First-principles data

According to HSE06 on r²SCAN geometries, an O atom (bonded to 2 Ga and 2 Zn; 3.86 Å from the defect) at interstitial H (charge -1; as H on metal; nearest metals Zn at 1.6 Å, Zn at 1.8 Å, In at 2.7 Å, Zn at 3.2 Å and Zn at 3.6 Å) in non-crystalline InGaZnO₄ formed by cooling at 270 kelvin per picosecond (remark: such values missed their lab check; a learned potential made the glass; the structure isn't a minimum in HSE06; usually not the lowest form at this charge) has a C_Q (e²qQ/h) of ¹⁷O of -3.01 MHz. According to LAK on r²SCAN geometries, an O atom (bonded to 3 In; 1.68 Å from the defect) at interstitial H (charge +1; as a hydroxyl; nearest metals In at 2.5 Å, In at 2.6 Å, In at 2.7 Å, In at 2.7 Å and In at 3.0 Å) in a-InGaZnO (In:Ga:Zn = 5:1:3) (remark: such values missed their lab check; a learned potential made the glass) has a C_Q (e²qQ/h) of ¹⁷O of -3.70 MHz. At the HSE06 on r²SCAN geometries level, an O atom (bonded to 1 In and 2 Ga; 2.55 Å from the defect) at interstitial H (charge -1; as H on metal; nearest metals Ga at 1.7 Å, In at 2.0 Å, Ga at 2.7 Å, In at 3.3 Å and In at 3.3 Å) in amorphous indium gallium oxide with an atomic In:Ga ratio of 1:1 (remark: such values missed their lab check; a learned potential made the glass; usually not the lowest form at this charge) shows a C_Q (e²qQ/h) of ¹⁷O of 6.74 MHz. At the HSE06 on r²SCAN geometries level, an O atom (bonded to 3 Ga at 1.85 to 1.92 Å) (the higher in coupling of 2 such) in Ga₂O₃ in the amorphous phase (defect-free, melt-quenched sample 2) (remark: such values missed their lab check; a learned potential made the glass) shows a C_Q (e²qQ/h) of ¹⁷O of 7.17 MHz.